Relaxed structures from a DFT study of interstitial O near the interface of SiO2 on Si(001) (model 2)

They can include metastable forms and reference structures, such as a clean host or a free molecule. Learned potentials proposed many of the starting structures, and made any amorphous part.

A periodic cell (H12O169Si334), relaxed in HSE06:
515
Lattice="12.1738 12.1738 0 -12.1738 12.1738 0 0.0833 -0.0539 29.9199" pbc="T T T"
H -0.063 8.163 0.076
H -0.037 20.345 0.073
Si -3.117 6.946 0.231
Si -3.096 19.128 0.21
Si 7.045 10.761 0.533
Si -5.141 10.743 0.556
Si 4.11 5.25 0.68
O -4.328 7.928 0.692
O 7.871 7.946 0.661
Si 4.12 17.437 0.682
Si -11.232 12.585 0.839
Si 0.932 12.575 0.837
O -3.554 17.76 0.938
O -3.566 5.575 0.959
Si -2.109 3.017 1.112
O 3.88 6.797 1.08
Si -1.02 7.75 1.116
Si -2.089 15.174 1.089
O 3.909 18.988 1.08
Si -1.002 19.926 1.103
Si 0.023 4.106 1.242
O -10.12 11.434 1.173
O 2.037 11.418 1.17
H -8.641 13.399 1.159
H 3.543 13.405 1.154
Si -7.256 13.93 1.246
Si 4.924 13.955 1.22
Si 0.037 16.265 1.227
Si -1.261 11.635 1.287
Si 10.922 11.645 1.282
Si 7.336 8.857 1.932
O 3.001 9.102 1.906
O 2.995 21.279 1.907
Si -4.852 8.844 1.965
Si -6.015 12.225 2.23
Si 6.18 12.259 2.188
Si -3.403 16.754 2.216
Si 1.14 2.345 2.312
Si -3.429 4.594 2.261
Si 1.141 14.505 2.308
Si 3.558 7.654 2.428
Si -7.427 15.934 2.382
Si 4.747 15.942 2.381
Si 3.555 19.833 2.43
Si -0.117 6.073 2.49
Si -1.171 9.648 2.492
Si -9.651 10.568 2.475
Si 2.526 10.563 2.472
Si -2.244 13.325 2.497
Si 9.939 13.331 2.5
Si -0.111 18.236 2.47
Si -1.164 21.827 2.478
Si -6.579 8.01 3.527
Si 5.626 8.011 3.479
Si -5.388 16.416 3.493
Si -3.134 9.183 3.642
Si 9.045 9.194 3.622
Si -7.811 11.501 3.63
Si 4.388 11.536 3.567
Si 7.944 12.844 3.637
Si 6.745 16.449 3.551
Si 2.961 3.018 3.699
Si 1.808 6.681 3.717
Si -4.234 12.831 3.651
Si 2.966 15.178 3.685
Si 1.805 18.849 3.706
Si -1.891 5.461 3.848
Si -1.886 17.625 3.823
Si 0.646 22.398 3.842
Si -0.514 1.823 3.891
Si 0.649 10.203 3.854
Si -0.516 13.982 3.885
Si -5.942 18.287 4.809
Si -6.042 6.128 4.906
Si 5.012 9.774 4.939
Si -7.228 9.72 5.032
Si -3.676 10.99 5.031
Si 8.517 11.005 5.013
Si -8.49 13.346 4.984
Si 3.688 13.334 4.974
Si -4.86 14.65 4.997
Si 7.314 14.651 4.997
Si -2.508 19.527 5.036
Si 2.415 4.86 5.074
Si -2.523 7.35 5.07
Si 0.054 12.096 5.136
Si 2.394 17.01 5.052
Si 0.061 24.286 5.136
Si -1.183 3.663 5.182
Si 1.251 8.415 5.202
Si -1.195 15.825 5.163
Si 1.237 20.601 5.173
Si 4.426 5.461 6.188
Si 3.193 9.178 6.297
Si 4.289 17.65 6.312
Si -4.322 6.701 6.417
Si -9.063 9.095 6.411
Si -5.466 10.362 6.417
Si 6.733 10.375 6.394
Si -1.833 11.533 6.412
Si 10.351 11.544 6.406
Si -10.272 12.744 6.426
Si 1.9 12.727 6.42
Si -6.685 14.011 6.36
Si 5.489 14.002 6.352
Si -3.056 15.203 6.428
Si 9.114 15.206 6.433
Si -4.285 18.875 6.388
Si -0.656 20.06 6.431
Si 0.626 4.291 6.523
Si -0.663 7.873 6.47
Si 0.621 16.441 6.489
Si 3.986 7.362 7.486
Si 7.345 8.547 7.742
Si -6.078 12.189 7.743
Si 6.099 12.184 7.736
Si 4.847 15.818 7.716
Si -7.288 15.856 7.708
Si 3.678 19.441 7.748
Si 1.245 2.4 7.78
Si -3.755 4.841 7.769
Si -4.902 8.527 7.776
Si -1.242 9.721 7.792
Si -9.683 10.923 7.777
Si 2.499 10.903 7.766
Si -2.439 13.361 7.763
Si 9.738 13.364 7.765
Si 1.239 14.56 7.767
Si -3.668 17.045 7.759
Si -0.03 18.259 7.817
Si -1.209 21.906 7.775
Si -0.206 6.029 7.875
O 2.618 6.877 8.197
Si -0.596 1.773 9.123
Si 3.057 3.057 9.116
Si -6.718 7.913 9.137
Si 5.552 7.941 9.111
Si -3.076 9.112 9.132
Si 9.146 9.126 9.117
Si 0.624 10.308 9.111
Si -7.88 11.575 9.123
Si 4.294 11.569 9.114
Si -4.255 12.753 9.112
Si 7.919 12.752 9.111
Si -0.596 13.94 9.115
Si 3.044 15.198 9.116
Si -5.482 16.421 9.118
Si 6.63 16.399 9.134
Si 1.83 18.884 9.12
Si 0.634 22.507 9.114
Si -1.993 5.409 9.193
Si -1.854 17.63 9.151
Si 1.51 6.596 9.341
Si -1.267 3.571 10.481
Si 6.085 6.093 10.459
Si -2.491 7.306 10.506
Si 4.86 9.746 10.472
Si -7.312 9.755 10.489
Si -3.657 10.94 10.491
Si 8.52 10.936 10.484
Si 0.019 12.116 10.499
Si -8.512 13.387 10.483
Si 3.656 13.367 10.489
Si 7.267 14.547 10.467
Si -4.891 14.56 10.459
Si -1.235 15.763 10.455
Si 2.43 17.04 10.452
Si 6.076 18.264 10.478
Si -2.455 19.483 10.483
Si 1.22 20.704 10.503
Si 0.013 24.3 10.509
Si 2.377 4.806 10.552
Si 1.143 8.544 10.584
Si 4.254 5.48 11.812
Si -5.489 10.365 11.839
Si 6.681 10.358 11.83
Si -3.063 15.127 11.803
Si 9.088 15.109 11.825
Si 0.591 16.415 11.779
Si 4.255 17.647 11.815
Si -4.278 18.895 11.84
Si -0.637 20.105 11.846
Si 0.539 4.197 11.851
Si -4.298 6.722 11.865
Si -0.7 7.935 11.904
Si -9.138 9.182 11.862
Si 3.031 9.172 11.858
Si -1.817 11.491 11.864
Si 10.354 11.491 11.866
Si -10.322 12.735 11.868
Si 1.849 12.726 11.867
Si 5.469 13.95 11.866
Si -6.696 13.963 11.859
Si -3.691 4.811 13.088
Si -0.082 6.057 13.148
Si 3.675 7.329 13.137
Si 1.238 14.605 13.123
Si -3.683 16.989 13.075
Si -0.063 18.234 13.117
Si 3.674 19.503 13.133
Si 1.217 2.399 13.169
Si -4.847 8.599 13.221
Si 7.338 8.593 13.204
Si -2.471 13.3 13.195
Si 9.69 13.285 13.213
Si -7.279 15.828 13.162
Si 4.893 15.821 13.166
Si -1.234 9.725 13.348
Si -9.753 10.939 13.34
Si 2.421 10.932 13.338
Si -6.152 12.123 13.256
Si 6.018 12.11 13.257
Si -1.202 21.885 13.316
Si 1.784 6.732 14.368
Si -0.586 13.958 14.431
Si -1.914 17.586 14.447
Si 1.786 18.906 14.363
Si -0.604 1.758 14.464
Si 3.07 3.03 14.483
Si -1.93 5.406 14.472
Si -6.676 7.954 14.505
Si 5.507 7.954 14.497
Si 3.069 15.202 14.481
Si -5.439 16.43 14.513
Si 6.727 16.427 14.523
Si -4.312 12.683 14.584
Si 7.852 12.671 14.594
Si -3.073 9.164 14.714
Si 9.121 9.157 14.688
Si -7.919 11.494 14.741
Si 4.252 11.487 14.742
Si 0.588 10.336 14.759
Si 0.59 22.51 14.759
Si 2.531 4.973 15.669
Si 2.532 17.148 15.665
Si -1.221 3.576 15.774
Si -5.835 6.195 15.799
Si -4.783 14.606 15.836
Si 7.387 14.6 15.841
Si -1.213 15.761 15.758
Si -5.827 18.369 15.79
Si -2.785 19.275 15.843
Si -2.795 7.103 15.861
Si 3.652 13.45 15.943
Si -8.521 13.453 15.946
Si -0.041 0.121 16.025
Si 1.145 8.337 15.965
Si -0.033 12.313 15.998
Si 1.145 20.51 15.959
Si -7.331 9.562 16.108
Si 4.848 9.557 16.104
Si 8.472 10.968 16.149
Si -3.709 10.983 16.154
O -4.327 6.647 16.425
O -4.315 18.82 16.408
Si 0.599 4.471 16.926
Si 0.6 16.651 16.921
Si 4.216 6.026 16.996
Si 4.21 18.201 16.999
Si -0.706 7.273 17.111
Si -0.705 19.449 17.104
Si -2.08 12.44 17.226
Si 10.084 12.429 17.242
Si -6.621 14.156 17.178
Si 5.548 14.154 17.179
Si -2.832 14.763 17.166
Si 9.334 14.753 17.178
Si 3.2 8.207 17.271
Si -10.393 13.088 17.332
Si 1.78 13.092 17.325
Si 3.196 20.383 17.272
Si -5.448 9.961 17.538
Si 6.732 9.953 17.535
O -0.073 5.836 17.563
O -0.071 18.015 17.562
O -6.866 15.51 18.043
O 5.3 15.507 18.044
H -10.016 11.969 18.23
H 2.147 11.969 18.223
O -6.172 13.022 18.24
O 5.996 13.019 18.24
Si 1.454 3.005 18.494
O -0.855 8.048 18.52
Si 1.453 15.181 18.488
O -0.862 20.23 18.51
O -3.065 3.342 18.637
O -3.051 15.524 18.628
Si 4.264 4.402 18.668
Si 4.26 16.576 18.67
O 2.994 8.495 18.88
O 2.986 20.667 18.88
O 2.889 3.607 19
Si -6.168 11.613 19.012
Si 6.008 11.608 19.009
O 2.884 15.784 19.004
O -2.241 10.154 19.148
O 9.921 10.152 19.163
Si -4.903 8.401 19.346
Si 7.27 8.396 19.348
O -3.352 7.86 19.422
Si 10.482 11.648 19.401
Si -1.682 11.651 19.384
O -3.353 20.026 19.425
O -5.926 7.131 19.492
O 6.247 7.128 19.492
Si -1.932 8.633 19.543
Si -1.936 20.804 19.543
O -7.652 11.38 19.623
O 4.525 11.369 19.621
O 0.489 2.945 19.792
O -0.116 11.696 19.845
O 0.479 15.117 19.78
O -0.123 23.869 19.855
O 4.869 4.936 20.067
O 4.871 17.112 20.066
O -5.119 11.7 20.246
O 7.057 11.698 20.242
Si -3.27 15.374 20.229
Si 8.901 15.37 20.239
Si 2.936 8.313 20.489
O -4.276 14.148 20.505
O 7.895 14.146 20.524
Si 2.934 20.487 20.489
Si 5.376 6.356 20.638
H -5.126 9.219 20.559
H 7.048 9.216 20.56
O -2.535 12.229 20.634
Si 5.377 18.532 20.638
O 9.635 12.224 20.655
O -9.853 12.192 20.799
O 2.322 12.189 20.794
O -1.852 2.88 20.932
O 1.44 7.901 20.937
O -1.855 15.058 20.932
O 1.441 20.071 20.943
O -3.922 4.49 20.972
O 4.068 7.255 20.988
O -1.202 8.645 20.971
Si -8.529 11.264 20.969
Si 3.647 11.262 20.967
Si -4.057 12.633 21.015
Si 8.11 12.628 21.027
O -3.926 16.664 20.961
O 4.069 19.43 20.987
O -1.2 20.816 20.969
Si -0.272 2.758 21.193
O -8.935 9.726 21.189
O 3.24 9.725 21.193
Si -11.428 12.107 21.171
Si 0.747 12.107 21.165
Si -0.274 14.932 21.184
Si 0.025 7.903 21.721
Si 0.023 20.075 21.723
O 0.176 1.318 21.765
O -0.452 6.369 21.818
O 0.176 13.493 21.756
O -0.458 18.541 21.817
O -5.862 5.984 21.915
O -5.863 18.155 21.915
O -7.638 11.703 22.232
O 4.535 11.709 22.229
O 0.114 3.85 22.298
O 0.629 10.985 22.291
O 0.121 16.024 22.288
Si -4.828 16.954 22.289
Si 7.348 16.96 22.297
O 0.636 23.155 22.295
H -4.236 12.501 22.461
H 7.918 12.488 22.471
O -5.583 15.586 22.74
O 6.595 15.593 22.75
Si -0.164 5.282 22.962
Si -0.166 17.452 22.956
O 0.121 8.633 23.171
O 0.116 20.806 23.174
O -3.919 5.228 23.57
Si 0.05 10.206 23.561
O -3.919 17.387 23.564
Si 0.05 22.379 23.563
O 1.151 5.772 23.736
O -7.195 13.738 23.735
O 4.985 13.739 23.738
O 1.147 17.947 23.73
O -1.46 10.735 23.81
O 10.716 10.742 23.807
Si -7.571 12.176 23.767
Si 4.606 12.178 23.765
O -1.36 5.303 24.028
O -1.361 17.461 24.023
Si -6.061 14.816 24.082
Si 6.114 14.821 24.09
O -9.017 11.92 24.44
O 3.161 11.922 24.442
Si -2.754 4.8 24.618
O -6.452 11.39 24.611
O 5.725 11.386 24.602
Si -2.756 16.963 24.614
O -2.631 3.188 24.741
O -3.964 10.63 24.792
O 8.214 10.63 24.784
O -4.845 14.038 24.83
O 7.329 14.049 24.846
O -2.632 15.353 24.751
O 0.981 10.494 24.858
O 0.979 22.665 24.863
O 3.234 5.232 25.038
O 5.612 6.351 24.963
O -5.85 8.877 24.967
O 6.33 8.874 24.965
Si -2.447 11.093 25.038
Si 9.729 11.1 25.035
O 3.228 17.41 25.033
O 5.606 18.531 24.963
O -6.703 15.915 25.061
O 5.463 15.92 25.064
Si 1.65 5.405 25.21
O -2.517 12.71 25.224
O 9.654 12.717 25.22
Si 1.644 17.58 25.205
Si 6.731 10.388 25.349
Si -5.448 10.39 25.357
Si -3.345 14.086 25.448
Si 8.835 14.098 25.448
Si 4.745 5.096 25.501
Si -9.785 10.984 25.498
Si 2.389 10.985 25.497
Si 4.738 17.277 25.499
O 0.982 3.981 25.64
O 0.976 16.156 25.634
Si -6.132 7.601 25.894
Si 6.044 7.598 25.892
O -8.865 9.717 25.9
O 3.31 9.718 25.897
O -2.987 5.475 26.074
O -2.992 17.644 26.066
O 1.27 6.624 26.21
O -1.865 10.191 26.244
O 10.314 10.202 26.241
O 1.263 18.8 26.203
O 2.911 14.613 26.549
O -9.265 14.626 26.589
O -4.808 7.247 26.746
O 7.366 7.244 26.748
Si 1.379 2.915 26.798
Si 1.387 15.084 26.782
O 0.45 1.566 26.854
O -7.329 7.908 26.933
O 4.844 7.905 26.926
O -10.035 11.764 26.886
O 2.133 11.759 26.887
O 0.45 13.74 26.852
O -5.519 10.55 26.985
O 6.661 10.553 26.975
O -3.411 14.377 27.032
O 8.791 14.4 27.031
O 4.75 5.146 27.116
O 4.738 17.331 27.114
H -8.553 14.814 27.206
H 3.631 14.813 27.152
Si -3.903 6.028 27.288
Si -8.448 8.999 27.296
Si 3.729 8.999 27.292
Si -3.899 18.2 27.284
O -0.154 8.511 27.512
O -0.156 20.685 27.508
Si 1.09 7.437 27.599
Si -1.046 9.88 27.589
Si 1.085 19.609 27.594
Si -1.042 22.059 27.585
Si -11.269 12.409 27.692
Si 0.899 12.407 27.691
O -4.861 16.985 27.779
O 7.304 16.985 27.766
O 2.425 8.299 27.934
O -0.171 11.214 27.87
O 2.421 20.468 27.933
O -0.161 23.387 27.872
O -6.737 15.086 28.104
O 5.43 15.089 28.072
O 1.149 3.699 28.174
O 1.191 15.87 28.162
Si -6.395 16.676 28.163
Si 5.771 16.679 28.152
O -7.753 10.043 28.333
O 4.429 10.042 28.328
O -6.677 12.461 28.299
O 5.487 12.465 28.279
Si -6.344 10.863 28.372
Si 5.834 10.87 28.359
O -3.038 6.585 28.543
O -2.888 12.319 28.527
O 9.31 12.344 28.525
Si -3.298 13.883 28.549
Si 8.882 13.903 28.548
O -3.015 18.763 28.524
O 0.921 6.287 28.745
O 0.913 18.454 28.734
O -2.165 9.787 28.78
O -2.16 21.973 28.775
Si 5.857 13.849 29.036
Si -6.31 13.842 29.064
O -10.892 12.909 29.188
O 1.273 12.903 29.188
Si 1.308 4.8 29.321
O -4.716 13.981 29.311
O 7.45 13.984 29.283
Si 1.319 16.972 29.311
O -2.315 2.667 29.427
O -2.294 14.811 29.405
Si -2.777 11.087 29.609
Si 9.408 11.105 29.6
O -6.69 17.296 29.615
O 5.487 17.289 29.61
O 2.871 4.735 29.788
O 2.877 16.933 29.792
